{"compound": "Al2FeO4", "space_group": "P1", "method": "r²SCAN+U", "magnetic moment [μB/atom]": 0.00}
{"compound": "V3O5F", "space_group": "P2/m", "method": "r²SCAN+U", "computed minimum direct band gap [eV]": 0.57}
{"compound": "Ga4Rh2Sc3", "space_group": "C2/m", "method": "r²SCAN", "PDOS(E_F) of scandium 3d orbitals per eV per atom of Sc": 0.62, "PDOS(E_F) of rhodium 4d orbitals per eV per atom of Rh": 0.41, "PDOS(E_F) of gallium 4s orbitals per eV per atom of Ga": 0.030, "PDOS(E_F) of gallium 4p orbitals per eV per atom of Ga": 0.36}
{"compound": "NbCoIrZn", "space_group": "F-43m", "method": "r²SCAN", "PDOS(E_F) of niobium 4d orbitals per eV per atom of Nb": 0.49, "PDOS(E_F) of cobalt 3d orbitals per eV per atom of Co": 0.31, "PDOS(E_F) of iridium 5d orbitals per eV per atom of Ir": 0.24, "PDOS(E_F) of zinc 3d orbitals per eV per atom of Zn": 0.009}